Relaxed structures from a DFT study of the gas-phase protolysis BBr3 + (CH3)3CNH2 → BBr2NHC(CH3)3 + HBr

They can include metastable forms and fragments. Learned potentials proposed many of the starting structures.

A free molecule (1 B, 2 Br, 4 C, 10 H and 1 N atoms, singlet), relaxed in ωB97X-D3(BJ):
18
pbc="F F F"
C -0.079 0.474 1.721
H -0.06 1.576 1.76
H 0.713 0.098 2.385
H -1.047 0.124 2.114
C 0.143 -0.027 0.289
C 1.49 0.489 -0.23
H 1.677 0.151 -1.258
H 1.512 1.59 -0.217
H 2.308 0.118 0.407
C 0.096 -1.559 0.271
H 0.886 -1.968 0.921
H 0.251 -1.951 -0.743
H -0.877 -1.919 0.638
N -0.965 0.528 -0.527
H -1.607 1.096 0.007
B -1.287 0.42 -1.866
Br -2.866 1.34 -2.501
Br -0.288 -0.58 -3.171

The reactants' complex (1 B, 3 Br, 4 C, 11 H and 1 N atoms, singlet), relaxed in ωB97X-D3(BJ):
20
pbc="F F F"
Br 0.721 -0.529 -3.001
B -0.029 -1.665 -1.562
Br -1.986 -1.978 -1.767
Br 0.945 -3.421 -1.454
C -1.227 1 -0.307
H -2.139 0.443 -0.053
H -1.126 1.017 -1.4
H -1.34 2.034 0.05
C 0.005 0.396 0.36
C -0.189 0.328 1.88
H 0.682 -0.131 2.377
H -0.312 1.342 2.286
H -1.09 -0.251 2.141
C 1.267 1.194 0.03
H 2.157 0.743 0.499
H 1.161 2.214 0.428
H 1.434 1.256 -1.052
N 0.225 -1.047 -0.09
H -0.349 -1.652 0.499
H 1.188 -1.294 0.137
